Calculations on the (001) surface of HfSnO<sub>4</sub> (space group P2<sub>1</sub>/c) (8.1 Å film) with DFT-PBEsol yield an ionization potential (IP) of 6.58 eV.
With SCAN, we obtain for the (001) surface of Si (4.1 Å film, hydrogen-capped) an ionization potential (IP) of 5.91 eV.
With PBE+D3(BJ), we obtain for a nanosheet of InGaS<sub>2</sub> (space group P-3m1) (3 layers) (remark: doubtful) an ionization potential (IP) of 5.81 eV.
With DFT-HSE06, we obtain for the (11-20) surface of Na<sub>6</sub>SbBi (space group P-6m2) (13.4 Å film) an ionization potential (IP) of 3.77 eV.
Calculations on the (010) surface of InAlPAs (space group Pm) (18.4 Å film) with DFT-PBE yield an ionization potential (IP) of 5.09 eV.
With DFT-r2SCAN, we obtain for a nanosheet of BiSbSeTe<sub>2</sub> (space group R3m) (3 layers) (remark: doubtful) an ionization potential (IP) of 4.76 eV.
With DFT-PBEsol, we obtain for the (11-20) surface of CaAgGaSb<sub>2</sub> (space group P3m1) (9.1 Å film) an ionization potential (IP) of 3.98 eV.
Calculations on a film, in (001) orientation, of OsSe<sub>2</sub> (about 9 Å thick) with optB88-vdW yield an ionization potential (IP) of 5.01 eV.
Calculations on the (11-20) surface of KCrS2 (space group R-3m) (7.2 Å film) with DFT (LDA) yield an ionization potential (IP) of 3.15 eV.
With WC, we obtain for the (010) surface of Ge<sub>2</sub>N<sub>2</sub>O (space group Cmc2<sub>1</sub>) (11.7 Å film) an ionization potential (IP) of 6.57 eV.
Calculations on a 2D slab of GeBiSbTe4 with DFT-PBEsol (remark: doubtful) yield an ionization potential (IP) of 4.66 eV.
Calculations on the (010) surface of Li<sub>2</sub>HfO<sub>3</sub> (space group C2/c) (13.4 Å film) with rSCAN yield an ionization potential (IP) of 5.76 eV.